{"compound": "gaseous TiFCl2", "system": "name: dichlorofluorotitanium", "method": "ωB97X-D3(BJ)", "Hirshfeld charge q(Ti) [e]": 0.59, "Hirshfeld charge q(F) [e]": -0.23, "partial charge per Cl atom (Hirshfeld) [e]": -0.18, "Hirshfeld spin population on the Ti atom": 0.99, "Hirshfeld spin population on the F atom": 0.00, "spin population (Hirshfeld) of each chlorine atom": 0.01}
{"compound": "the aqueous cleavage of the Ge-H bond of Ge(GeH3)2F-H (a cluster model of germanium) by HF2⁻", "system": "3 further explicit waters, etchant at 1 mol/L, associative path", "method": "r2SCAN-D4/SMD//B3LYP-D4", "remark": "this method missed its lab check; no saddle was found, so a constrained structure stands in for it", "Gibbs free energy of the first transition state (Ge-F bond formation) relative to the separated reactants at 25 °C [kJ/mol]": 32.9}
{"compound": "LaNi₂In", "space_group": "No. 51", "system": "relaxed using the r2SCAN functional, b the shortest axis and c the longest", "method": "r2SCAN + spin-orbit coupling + Boltzmann transport with a constant mean free path", "remark": "the same calculation in r2SCAN missed its lab check", "ordinary Hall coefficient R0 at 295 K in a weak field parallel to a (negative for electron-like carriers) [×10⁻¹⁰ m³/C]": 1.99, "ordinary low-field Hall coefficient RH for B ∥ b at 295 K (negative for electrons) [×10⁻¹⁰ m³/C]": -2.91, "low-field ordinary RH (295 K, H ∥ c) [×10⁻¹⁰ m³/C]": -0.359, "direction-averaged ordinary low-field Hall coefficient RH at 295 K (negative for electrons) [×10⁻¹⁰ m³/C]": -0.426}
{"compound": "MoC", "space_group": "No. 187", "system": "Cu interstitial migration", "method": "r²SCAN", "net atomic charge of Cu from Bader analysis, lowest-energy state [e]": -0.08, "magnetic moment of the copper atom in the minimum-energy configuration [μB]": 0.0, "ground-state relaxation volume [Å^3]": 13.6, "shortest Cu–C interatomic distance in the most stable configuration [angstrom]": 1.84, "shortest Cu–Mo interatomic distance in the most stable configuration [angstrom]": 2.33}
{"compound": "α-quartz SiO₂", "space_group": "No. 154", "system": "Hᵢ-Hf_Si, charge +1, atom: Hf with 4 O at 1.90 to 2.09 Å, part of the defect", "method": "HSE06 ΔSCF on r2SCAN geometries", "remark": "such values missed their lab check, which had only other elements; the frozen core may make Hf's shifts 10 to 20% too large", "Hf 4f XPS chemical shift vs. Hf on the Si site (q = 0) [eV]": 1.68}
{"compound": "the reaction CHOH* → COH* + H* on N-terminated ε-TaN(10-11)", "method": "optB88-vdW//rev-vdW-DF2", "remark": "not checked against measurements", "energy of reaction with all species adsorbed separately [eV]": -0.44}
{"compound": "bare AlN(10-10)", "system": "C atom (bonded to 2 C and O, and to N of the surface) of intact adsorbed acetylacetone (enol), coverage 1.08 per nm²", "method": "PBEsol ΔSCF on r2SCAN+rVV10 geometries", "remark": "its lab check passed, but had no case like this; at best metastable, as a reacted form is lower", "C 1s core-level binding energy (CLBE, from the surface's pre-adsorption vacuum level, aligned to one measured peak) [eV]": 292.83}
{"compound": "ZnP4", "space_group": "P41212", "method": "rev-vdW-DF2", "top of the phonon spectrum, neglecting LO/TO splitting [cm⁻¹]": 455, "ZPE [eV/atom]": 0.046, "molar vibrational entropy at 298 K (per mole of formula units) [J/(mol K)]": 139.3}
{"compound": "SiH₃Cl adsorbed on the bare (110) facet of Mo", "system": "molecular adsorbate, areal density 0.89 nm⁻²", "method": "r2SCAN+rVV10", "remark": "at best metastable, as a reacted form is lower in r2SCAN+rVV10", "q_ads (Bader, net) [e]": -0.77, "change in surface work function due to the adsorbate [eV]": 0.14}
{"compound": "fluorinated monoclinic HfO2(-111), with 18.3 F per nm²", "system": "N atom (bonded to 2 C and Hf; one of 2 alike) of intact adsorbed Hf(NMe2)4, coverage 0.76 per nm²", "method": "HSE06 ΔSCF on r2SCAN+rVV10 geometries", "remark": "not checked against measurements; the surface is metastable, as it has a lower form; a bond of the surface opens", "shift of the nitrogen 1s binding energy from that of nitrogen bonded to 2 C and one Hf in tetrakis(dimethylamino)hafnium vapour [eV]": 1.82}
{"compound": "rutile SnO2", "space_group": "P42/mnm", "system": "interstitial O, in its lowest form at each charge", "method": "r²SCAN", "remark": "not checked against measurements", "lowest diagonal component of the elastic dipole tensor in its principal axes, for charge state +2 and a Fermi level at the valence band edge (positive if it swells the crystal) [eV]": 5.9, "intermediate principal value of the elastic dipole tensor (positive = expansive) for charge state +2, Fermi level at the VBM [eV]": 10.1, "P_max(q = +2, EF = E_VBM), largest eigenvalue of the elastic dipole tensor (positive = expansion) [eV]": 13.4}
{"compound": "bis(1-dimethylamino-2-methyl-2-propoxo)tin adsorbed on bare Cu(111)", "system": "molecular adsorbate, areal density 0.67 nm⁻²", "method": "vdW-DF2", "remark": "partly dissociated, with a bond stretched by over 18%", "length of the shortest adsorbate-to-surface Sn-Cu bond [angstrom]": 2.85}
{"compound": "amorphous In-Zn-O with In:Zn = 1:5", "system": "Zn atom (bonded to 4 O; 2.50 Å from the defect) at interstitial H (charge +1; as a hydroxyl; nearest metals Zn at 2.5 Å, Zn at 2.5 Å, Zn at 2.6 Å, Zn at 2.7 Å and Zn at 2.8 Å)", "method": "LAK on r2SCAN geometries", "remark": "such values missed their lab check; a learned potential made the glass; includes a lasting rearrangement of the glass", "C_Q(⁶⁷Zn) [MHz]": 14.4}
{"compound": "clean (100) surface of silicon with p(2×2) ordering of buckled dimers", "system": "Al atom (bonded to O and 2 C, and to Si of the surface) of intact adsorbed AlMe2(OiPr), θ = 0.85 nm⁻²", "method": "HSE06 ΔSCF on r2SCAN+rVV10 geometries", "remark": "its lab check passed, but had no case like this; its calibration, in a metal, may not carry over; at best metastable, as a reacted form is lower", "Al 2p3/2 core-level binding energy (CLBE, from the surface's pre-adsorption vacuum level, aligned to one measured peak) [eV]": 77.74}
{"compound": "pristine iridium (111) substrate", "system": "In atom (in CH3In; bonded to C, and to 3 Ir of the surface) of reacted InMe3 (split into CH3In (on Ir) and 2 × CH3 (on Ir)), θ = 0.98 nm⁻²", "method": "RPBE ΔSCF on r2SCAN+rVV10 geometries", "remark": "its lab check passed, but had no case like this; its calibration, in a metal, may not carry over; other products may be lower", "binding energy of the In 3d5/2 photoemission line (zero at the Fermi level, calibrated using one measured line) [eV]": 443.83}
{"compound": "Al(CH₃)₃Cl(ads) + Ti(CH₃)Cl₂(ads) → Ti(CH₃)₂Cl₂(ads) + Al(CH₃)₂Cl(ads) on Al-terminated γ-TiAl(110)", "method": "optB88-vdW//rev-vdW-DF2", "remark": "this method puts whole depositions too far uphill", "energy of reaction with all species adsorbed separately [eV]": -0.76}